Simulation summary

ZnCs₂Cl₂F₃ (Cmmm, no. 65)
functional: r2SCAN
average distance from Cl to the nearest atom: 2.527 Å

Rb4In4Po3Te (Cm)
functional: HSE06
remark: doubtful: it includes the strain energy of another functional's geometry
E_f: -0.7 eV atom⁻¹

Ga₂NiLu (Cmcm, no. 63)
functional: r2SCAN
E_f: -0.7 eV atom⁻¹

VCoS₃ (P2₁/m, no. 11)
functional: r2SCAN
shortest interatomic contact: 2.202 Å

IrCu₃Ag₂Ni (Cm, no. 8)
functional: MACE-MPA-0 (machine-learned potential)
modulus of rigidity (Hill average): 41.36 GPa
E_VRH: 112.8 GPa
Γ-point frequency of the computational cell's topmost phonon branch: 206.3 cm^-1
ΔE_mix vs. Cm NiAg₂Cu₄ and Cm NiAg₂Ir₄: 57.58 meV/atom
Voigt-Reuss-Hill Poisson ratio ν_VRH: 0.363
polycrystalline longitudinal elastic wave velocity v_l: 4.146 km/s

Rh₂O₃(II), S(O) (site 1 of 2), 1 of 24 replaced
functional: r2SCAN
a-axis lattice constant: 7.294 Å
unit cell dimension b: 5.224 Å
c-axis lattice parameter: 5.448 Å
mean distance between the dopant and its 4 nearest neighbours: 2.141 Å
relative change in volume per atom: 2.289 %

TaNaN₂ (I4̄2d, no. 122), O(N), 1 of 16 replaced
functional: HSE06
calculated largest E_g near the Fermi energy: 3.344 eV
calculated energy gap between occupied and unoccupied states: 0.000 eV

Ti₂HfC₃ (I4/mmm, no. 139), neutral V(C) (next to 4 Hf and 2 Ti), 30-atom simulation cell
functional: PBEsol
DOS within ~0.4 eV of E_F: 0.191 states/eV per atom

body-centered cubic V (111) surface, film 7.7 angstroms in thickness
functional: HSE06
remark: doubtful: it includes the strain energy of another functional's geometry
E_surf: 2.8 J/m²
expt.: V (bcc, Im-3m): mean surface energy 2.5 J/m²

TiZr₂GeO₈ (Imm2, no. 44)
functional: HSE06
a-axis lattice constant: 6.607 Å
unit cell dimension b: 6.624 Å
c-axis lattice parameter: 6.178 Å
theoretical density: 5.294 g/cm3
average nearest-neighbor distance ⟨d_NN⟩: 1.932 Å
shortest interatomic contact: 1.868 Å

GeSi₂C₂Sn (P6₃mc, no. 186), neutral V(Ge), 36-atom simulation cell
functional: LDA
DOS within ~0.4 eV of E_F: 0.138 states/eV per atom

Sr₂SiO₄ (001) surface (Fddd, no. 70), film 16.1 angstroms in thickness
functional: r2SCAN
E_surf: 0.8 J/m²

Cu₇Ag₂ (P3̄1m, no. 162), neutral V(Ag), 27-atom simulation cell
functional: r2SCAN
average outward relaxation of the first-neighbor shell around the defect: -0.055 Å
maximum host-atom displacement: 0.271 Å

Ga₇P₆As (R3, no. 146), neutral V(Ga) (site 2 of 3), 28-atom cell, chemical potentials of the pure elements
functional: r2SCAN+D3(BJ)
remark: doubtful: it includes the strain energy of another functional's geometry
E_form: 4.8 eV

CrCoGe (Cmcm)
functional: PBEsol+DMFT
largest persistent d-electron local moment in the paramagnet: 2.932 μ_B
largest equal-time local magnetic moment of any d shell: 3.311 μ_B

IrNaRb₂Br₆ (P3̄m1, no. 164)
functional: PBEsol
calculated lowest direct band-gap energy E_dir: 1.748 eV

Mg4Ta3TiN8 (R-3m), neutral Ta vacancy, 32-atom cell, from the pure elements
functional: PET-MAD-S 1.6 (machine-learned potential)
E_form: 4.1 eV

V2MoMn (F-43m), (110) surface, 4.2 Å film
functional: HSE06
remark: doubtful: it includes the strain energy of another functional's geometry
E_surf: 3.1 J/m²

Ga₂Mg₄N (110) surface (I4₁/amd, no. 141), film 6.0 angstroms in thickness
functional: HSE12
DOS within ~0.2 eV of E_F: 0.278 states/eV per atom

Cu₂AgY₅ (I4/mcm, no. 140)
functional: TM
DOS within ~0.4 eV of E_F: 1.226 states/eV per atom

CuBO2 (I-42d), Al substituting for B, 1 in 10
functional: r2SCAN
energy of substitution: -1.9 eV

BaAuZn2Ga (I4mm), Eu substituting for Ba, 1 in 5
functional: PBEsol+SOC
DOS within ~0.4 eV of E_F: 0.646 states/eV per atom
net μ_spin per cell: 7.071 μ_B
highest spin magnetic moment among all atomic sites: 6.487 μ_B
magnitude of the largest atomic orbital magnetic moment: 0.416 μ_B

SnPbS₂ (C2/m, no. 12), neutral V(Sn) (site 1 of 3), 48-atom cell, chemical potentials of the pure elements
functional: optB88-vdW
remark: doubtful: it includes the strain energy of another functional's geometry
E_form: 1.4 eV

Y₃Sb₂S (112̄0) surface (P3̄m1, no. 164), film 12.5 angstroms in thickness
functional: PBEsol
calculated E_gap: 0.0 eV

Sc₃P (Pnma, no. 62), Hf(Sc) (3-fold site), 1 of 24 replaced
functional: r2SCAN
energy of substitution: 0.3 eV

GaAuBa₃ (Fmmm, no. 69), neutral V(Ga), 30-atom simulation cell
functional: PBEsol
DOS within ~0.4 eV of E_F: 0.888 states/eV per atom

MoWSTe₃ (Cm, no. 8), Sb(Te) (site 1 of 3), 1 of 12 replaced
functional: HSEsol
calculated energy gap between occupied and unoccupied states: 0.000 eV

InNi₅V (P4/mmm, no. 123)
functional: AM05
DOS within ~0.4 eV of E_F: 0.742 states/eV per atom

GaAlNi₁₂Ti₂ (I4/mmm, no. 139)
functional: OFR2
DOS within ~0.4 eV of E_F: 0.784 states/eV per atom

Zr₃Sc₂C₄ (001) surface (C2/m, no. 12), film 14.1 angstroms in thickness
functional: r2SCAN+SOC
DOS within ~0.2 eV of E_F: 0.454 states/eV per atom

Th₃P₄ (I4̄3d, no. 220), Se(P), 1 of 16 replaced
functional: PBEsol
calculated energy gap between occupied and unoccupied states: 0.000 eV

4Hb-TaS₂, Pd(Ta) (site 1 of 2), 1 of 12 replaced
functional: r2SCAN+D3(BJ)
DOS within ~0.4 eV of E_F: 0.492 states/eV per atom